Simulation summary

Compound; System; Theory; Remark; Result
free-standing (101) slab of nonpolar orthorhombic (Pbcn) ZrO2 with 3 cation layers; indexed on a 5.0 × 5.6 × 5.2 Å cell, bare; r2SCAN+rVV10; "not checked against measurements; the Pbcn crystal isn't quite a minimum; the film left that phase as it relaxed, and what it became depends on the search"; "effective coordination number in cation layer 1 (counted from the face with the higher vacuum level) 4.0; effective coordination number in cation layer 2 (counted from the face with the higher vacuum level) 5.6; effective coordination number in cation layer 3 (counted from the face with the higher vacuum level) 5.4"
a free-standing (111) film of 8 cation layers cut from polar orthorhombic (Pca21) HfO2; polar axis c, with 4 H2O taken up on each face per 45 Å² cell; r2SCAN+rVV10; not checked against measurements; "effective coordination number in cation layer 1 (counted from the polarization's positive face) 6.4; effective coordination number in cation layer 2 (counted from the polarization's positive face) 6.6; effective coordination number in cation layer 3 (counted from the polarization's positive face) 6.6; effective coordination number in cation layer 4 (counted from the polarization's positive face) 6.6; effective coordination number in cation layer 5 (counted from the polarization's positive face) 6.6; effective coordination number in cation layer 6 (counted from the polarization's positive face) 6.6"